nickel (space group Fm-3m, cubic), Au impurity on the (111) surface, unreconstructed vicinal (332) surface, close-packed B-type steps (triangular microfacet), terrace width 11.3 Å, one Au atom per 7.3 Å of step length / r2SCAN+rVV10 on rescaled PBEsol geometries (remark: not checked against measurements) / energetic preference for the best step site over the best terrace site (positive for accumulation at steps) 0.25 eV / change in step energy per unit length on moving Au from the terrace to the step -34 meV/Å / log10 enrichment factor of the preferred step site over the preferred terrace site from dilute-limit Boltzmann statistics at 25 °C 4.2 / log10 enrichment factor of the preferred step site over the preferred terrace site from dilute-limit Boltzmann statistics at 200 °C 2.7 / log10 enrichment factor of the preferred step site over the preferred terrace site from dilute-limit Boltzmann statistics at 400 °C 1.9
gaseous Au, name: gold atom / ωB97M-V//ωB97X-D3(BJ) (remark: not checked against measurements) / AIE 8.91 eV
product complex of the gas-phase ligand exchange Cu(iPr-amd) + Zn(C2H5)2 → Cu(C2H5) + Zn(iPr-amd)(C2H5), singlet; iPr-amd: N,N'-diisopropylacetamidinate / PW6B95-D3(BJ)//ωB97X-D3(BJ) (remark: not checked against measurements) / relative enthalpy ΔH at 298 K (isolated reactants taken as zero) -183.0 kJ mol⁻¹
polar orthorhombic (Pca21) ZrO2, (111) film at +1% biaxial strain, lowest unconstrained path found for polarization reversal in 32 formula units / r2SCAN+rVV10 (remark: the saddle is unconfirmed) / V/N_cation at the transition state 33.88 Å^3 / calculated Eg (at the transition state) 4.52 eV